First-principles data

We ran HSE06 ΔSCF on r²SCAN geometries on a metal with a share of the trapped electrons at an O vacancy holding one H (charge -1; with two electrons trapped on metals) in In-Ga-Zn oxide (amorphous, 1:1:4 metal atomic ratio) (remark: not checked against measurements; a learned potential made the glass; without the cell's charged background, about 0.2 eV higher per unit of positive charge; most sites may ionize in a larger cell; some sites include a lasting rearrangement of the glass; most sites are probably less stable than at charge +1) and found that its mean In 3d core-level binding-energy shift over 15 In sites (relative to the In mean in the defect-free film) is -0.57 eV, its lowest In 3d chemical shift from the mean indium binding energy in the defect-free film (15 sites where the atom is indium) is -1.16 eV, its highest indium 3d binding-energy shift among the 15 sites occupied by indium, with that element's mean in the defect-free film taken as zero is -0.02 eV, its mean In 3d core-level binding-energy shift over the 5 sites bonded to 3 O (relative to the In mean in the defect-free film) is -0.52 eV, its mean In 3d core-level binding-energy shift over the 7 sites bonded to 4 O (relative to the In mean in the defect-free film) is -0.66 eV and its mean Zn 2p core-level binding-energy shift over 14 Zn sites (relative to the Zn mean in the defect-free film) is -0.04 eV. We ran r²SCAN ΔSCF on the nearest metal to an H on metal at an O vacancy holding two H (charge +2) in In-Ga-Zn oxide (amorphous, 5:1:3 metal atomic ratio) (remark: not checked against measurements; a learned potential made the glass; without the cell's charged background, about 0.2 eV higher per unit of positive charge; some sites include a lasting rearrangement of the glass) and found that its mean In 3d core-level binding-energy shift over 5 In sites (relative to the In mean in the defect-free film) is 0.28 eV, its lowest In 3d chemical shift from the mean indium binding energy in the defect-free film (5 sites where the atom is indium) is 0.01 eV and its highest indium 3d binding-energy shift among the 5 sites occupied by indium, with that element's mean in the defect-free film taken as zero is 0.72 eV. We ran LAK ΔSCF on r²SCAN geometries on the nearest metal to an H on metal at an O vacancy holding two H (charge 0) in In-Ga-Zn oxide (amorphous, 1:1:2 metal atomic ratio) (remark: not checked against measurements; a learned potential made the glass; some sites include a lasting rearrangement of the glass) and found that its mean In 3d core-level binding-energy shift over 7 In sites (relative to the In mean in the defect-free film) is 0.23 eV, its lowest In 3d chemical shift from the mean indium binding energy in the defect-free film (7 sites where the atom is indium) is 0.12 eV, its highest indium 3d binding-energy shift among the 7 sites occupied by indium, with that element's mean in the defect-free film taken as zero is 0.54 eV, its In 3d XPS BE shift variability between sites where the probed atom is In (1 SD, n = 7) is 0.15 eV, its mean Zn 2p core-level binding-energy shift over 7 Zn sites (relative to the Zn mean in the defect-free film) is 0.05 eV and its lowest Zn 2p chemical shift from the mean zinc binding energy in the defect-free film (7 sites where the atom is zinc) is -0.67 eV. We ran LAK ΔSCF on r²SCAN geometries on an In atom (with a share of the trapped electrons; neighbours O at 2.10, 2.42, 2.48, 2.49 and 2.56 Å; nearest metal Zn at 2.52 Å; 2.66 Å from the defect) at interstitial H (charge -1; as a hydroxyl; nearest metals Zn at 2.3 Å, Zn at 2.6 Å, In at 2.7 Å, In at 2.9 Å and In at 2.9 Å) in In-Ga-Zn oxide (amorphous, 5:1:6 metal atomic ratio) (remark: not checked against measurements; a learned potential made the glass; it may ionize in a larger cell; metals trap two of the electrons, and in HSE06 such forms are almost never as stable as charge +1; includes a lasting rearrangement of the glass; without the cell's charged background, about 0.2 eV higher per unit of positive charge) and found that its In 3d chemical shift in binding energy, referenced to the average of all In sites in the defect-free film is -0.17 eV. We ran HSE06 ΔSCF on r²SCAN geometries on an In atom (with a share of the trapped electrons; neighbours O at 2.12, 2.12, 2.23 and 2.23 Å; nearest metal In at 2.88 Å; 3.61 Å from the defect) at an O vacancy (charge 0; the missing O was bonded to 3 In; nearest metals In at 2.1 Å, In at 2.2 Å, In at 2.8 Å, In at 3.6 Å and In at 3.6 Å) in In-Ga-Zn oxide (amorphous, 10:1:1 metal atomic ratio) (remark: not checked against measurements; a learned potential made the glass; it may ionize in a larger cell; includes a lasting rearrangement of the glass) and found that its In 3d chemical shift in binding energy, referenced to the average of all In sites in the defect-free film is -0.25 eV. We ran HSE06 ΔSCF on r²SCAN geometries on the Sn<sub>In</sub>–V<sub>P</sub> pair in InP (indium(III) phosphide) (charge +2, atom: In with 3 P at 2.50 to 2.51 Å, 2.9 Å from the defect) (remark: such values missed their lab check, which had only other elements; one k-point can split like atoms by about 0.3 eV) and found that its In 3d core-level shift relative to the perfect crystal is 1.02 eV. When an In atom (with a share of the trapped electrons; neighbours O at 2.09, 2.22, 2.27 and 2.29 Å; nearest metal In at 2.86 Å; 2.52 Å from the defect) at interstitial H (charge -1; as a hydroxyl; nearest metals In at 2.5 Å, In at 2.6 Å, In at 2.8 Å, In at 3.0 Å and In at 3.3 Å) in non-crystalline In-Ga oxide of metal composition In:Ga = 3:1 is calculated with r²SCAN ΔSCF (remark: not checked against measurements; a learned potential made the glass; it may ionize in a larger cell; metals trap two of the electrons, and in HSE06 such forms are almost never as stable as charge +1; without the cell's charged background, about 0.2 eV higher per unit of positive charge), the In 3d chemical shift in binding energy, referenced to the average of all In sites in the defect-free film is -0.24 eV. We ran HSE06 ΔSCF on r²SCAN geometries on an In atom (with a share of the trapped electrons; neighbours O at 2.17, 2.18, 2.28, 2.31 and 2.44 Å; nearest metal In at 2.78 Å; 4.45 Å from the defect) at interstitial H (charge -1; as a hydroxyl; nearest metals In at 2.5 Å, In at 2.5 Å, In at 2.7 Å, Zn at 2.8 Å and In at 2.9 Å) in non-crystalline In-Zn oxide of metal composition In:Zn = 1:1 (remark: not checked against measurements; a learned potential made the glass; it may ionize in a larger cell; metals trap two of the electrons, and in HSE06 such forms are almost never as stable as charge +1; without the cell's charged background, about 0.2 eV higher per unit of positive charge) and found that its In 3d chemical shift in binding energy, referenced to the average of all In sites in the defect-free film is -0.42 eV. When an In atom (neighbours O at 2.09, 2.11, 2.15, 2.16, 2.24 and 2.34 Å; nearest metal Ga at 3.10 Å) in non-crystalline In-Ga oxide of metal composition In:Ga = 2:1 (quenched sample no. 5, free of defects) is calculated with HSE06 ΔSCF on r²SCAN geometries (remark: not checked against measurements; a learned potential made the glass), the In 3d chemical shift in binding energy, referenced to the average of all In sites in the defect-free film is -0.32 eV. When an In atom (neighbours O at 2.05, 2.08, 2.09, 2.14 and 2.29 Å; nearest metal Ga at 3.03 Å; 2.59 Å from the defect) at an O vacancy (charge +2; the missing O was bonded to 1 In, 1 Ga and 1 Zn; nearest metals Zn at 1.8 Å, Ga at 2.0 Å, In at 2.6 Å, In at 3.3 Å and In at 3.4 Å) in In-Ga-Zn oxide (amorphous, 3:1:2 metal atomic ratio) is calculated with r²SCAN ΔSCF (remark: not checked against measurements; a learned potential made the glass; the structure isn't a minimum in HSE06; without the cell's charged background, about 0.2 eV higher per unit of positive charge), the In 3d chemical shift in binding energy, referenced to the average of all In sites in the defect-free film is 0.29 eV. We ran r²SCAN ΔSCF on HSE06 geometries on an In atom (bonded to 5 O at 2.06 to 2.19 Å; 3.3 Å from the defect's centre; 1.3 Å into the amorphous In2O3 from the interface) at an O vacancy with 2 La in place of 2 Hf beside it (charge 0; 1.6 Å into the amorphous HfO2 from the interface) in a stack of a-HfO<sub>2</sub>-coated a-In<sub>2</sub>O<sub>3</sub> (remark: atoms' shifts narrowly missed their lab check; one small model of the interface; includes a wider rearrangement of the stack) and found that its indium 3d binding energy minus its average over the interior of the amorphous In<sub>2</sub>O<sub>3</sub> lacking the defect is 0.30 eV. We ran LAK ΔSCF on r²SCAN geometries on an In atom (neighbours O at 2.02, 2.08, 2.23 and 2.24 Å; H at 1.79 Å; nearest metal Ga at 2.89 Å; 1.79 Å from the defect) at an O vacancy holding two H (charge +2; as one H on metal and a hydroxyl; the missing O was bonded to 3 In and 1 Ga; nearest metals In at 2.0 Å, In at 2.2 Å, Ga at 2.4 Å, In at 2.8 Å and In at 3.8 Å) in amorphous In-Ga oxide (In:Ga = 1:1) (remark: not checked against measurements; a learned potential made the glass; without the cell's charged background, about 0.2 eV higher per unit of positive charge) and found that its In 3d chemical shift in binding energy, referenced to the average of all In sites in the defect-free film is 0.26 eV.